Calculated properties

Task: estimate the r2SCAN+U result for bunsenite (NiO).
Answer: TO phonon frequency at Γ 390 cm-1
In experiments on NiO (Fm-3m), the zone-centre TO phonon is 390 cm⁻¹ (rock-salt, far-IR reflectance).